Simulation summary

RPBE on r2SCAN geometries run on V₂AlC (P6₃/mmc), Fe interstitial defect (Feᵢ) (remark: not checked against measurements) finished: solution energy (against bulk Fe) = 2.81 eV
DFT (r2SCAN) run on NbN (P6̄m2), one C atom captured by the N monovacancy, 6 Nb and 2 N around C, counting N vacancy formation relative to pure N, C supplied by CH₄ with loss of H₂ (remark: not checked against measurements) finished: solution energy (without zero-point energy) = 3.13 eV, solution energy (with zero-point energy) = 2.58 eV
DFT (r2SCAN) run on RhSi (Pnma), one P atom captured by the Si monovacancy, 6 Rh and 2 Si around P, counting Si vacancy formation relative to pure Si, P supplied by PH₃ with loss of H₂ (remark: not checked against measurements) finished: solution energy (without zero-point energy) = 0.19 eV, solution energy (with zero-point energy) = 0.01 eV
PBEsol on r2SCAN geometries run on an extra Tl atom in porous organosilicate glass (SiCOH) with two methyl groups to three Si, charge 0, mean over cells' lowest sites (remark: not checked against measurements; the glass is a bond-switching model) finished: solution energy (against bulk Tl) = 1.97 eV, solution energy (against a free Tl atom) = -0.42 eV
DFT (r2SCAN) run on WSi₂ (I4/mmm), substitutional Pd on the Si site (PdSi), chemical-potential range limited by precipitation of the pure elements or by vacancies forming spontaneously, without other compounds as competing phases (remark: not checked against measurements; may not be converged with the cell's size) finished: solution energy (W-rich, Pd from bulk Pd) = 1.46 eV, solution energy (Si-rich, Pd from bulk Pd) = 1.93 eV
PBEsol on r2SCAN geometries run on Ta₂C (P3̄m1), substitutional Au on the Ta site (AuTa) (remark: not checked against measurements) finished: solution energy (against bulk Au and bulk Ta) = 3.43 eV
DD-PBE0 on r2SCAN geometries run on amorphous SrTiO₃ with one added Rh atom, q = +3 e, Fermi level in mid-gap, arithmetic mean over the global-minimum sites of the cells (remark: not checked against measurements; a learned potential made the glass) finished: solution energy (against a free Rh atom) = -2.90 eV
PBEsol on r2SCAN geometries run on RuSi (Pm-3m), Mo on Si's site, rich limits set by the pure elements or spontaneous vacancies, ignoring other compounds (remark: not checked against measurements) finished: solution energy (Ru-rich, Mo from bulk Mo) = 1.91 eV, solution energy (Si-rich, Mo from bulk Mo) = 2.83 eV
DFT (r2SCAN) run on Ti₃SiC₂ (P6₃/mmc), substitutional Y on the Si site (YSi) (remark: not checked against measurements) finished: solution energy (against bulk Y and bulk Si) = 2.12 eV
RPBE on rescaled r2SCAN geometries run on TaSi₂ (P6₂22), one S atom captured by the Ta monovacancy, 5 Si and 1 Ta around S, counting Ta vacancy formation relative to pure Ta, S supplied by H₂S with loss of H₂ (remark: not checked against measurements) finished: solution energy (without zero-point energy) = 4.74 eV, solution energy (with zero-point energy from r2SCAN) = 4.66 eV
PBEsol on r2SCAN geometries run on Nb₄N₃ (I4/mmm), substitutional Ga on the N site (GaN), most stable of the symmetry-inequivalent sites, chemical-potential limits from the pure elements or the onset of spontaneous vacancies, other compounds neglected (remark: not checked against measurements) finished: solution energy (Nb-rich, Ga from bulk Ga) = 3.78 eV, solution energy (N-rich, Ga from bulk Ga) = 6.49 eV
r2SCAN+rVV10 on r2SCAN geometries run on an extra Ni atom in amorphous SiO2 of ordinary density, built by bond switching, charge -1, Fermi level at mid-gap, mean over cells' lowest sites (remark: not checked against measurements; the glass is a bond-switching model) finished: solution energy (against bulk Ni) = 4.74 eV, solution energy (against a free Ni atom) = -0.11 eV
DFT (r2SCAN) run on ZrSi₂ (Cmcm), substitutional Os on the Si site (OsSi), most stable of the symmetry-inequivalent sites (remark: not checked against measurements) finished: solution energy (against bulk Os and bulk Si) = 1.27 eV
RPBE on rescaled r2SCAN geometries run on TiSi₂ (Cmcm), one P atom captured by the Si monovacancy, energetically preferred Si site, 2 Si and 6 Ti around P, vacancy creation energy counted, P supplied by P2 gas, removed Si transferred to its elemental reservoir (remark: not checked against measurements) finished: solution energy (without zero-point energy) = -0.66 eV, solution energy (with zero-point energy from r2SCAN) = -0.62 eV
optB86b-vdW on r2SCAN geometries run on RuAl (Pm3̄m), substitutional Os on the Al site (OsAl), chemical-potential range limited by precipitation of the pure elements or by vacancies forming spontaneously, without other compounds as competing phases (remark: not checked against measurements) finished: solution energy (Ru-rich, Os from bulk Os) = 0.85 eV, solution energy (Al-rich, Os from bulk Os) = 2.10 eV
PBE0-D3(BJ) on r2SCAN+rVV10 geometries run on amorphous SiBCN with 8% H (modelled as Si28B24N54C8H10), one Xe atom, at one cell's lowest site, centred 3.09 Å from the nearest atom of the undisturbed glass, closest contact Xe to H 3.10 Å (remark: not checked against measurements; the glass is a bond-switching model) finished: solution energy (from the free gas, negative if bound) = -0.60 eV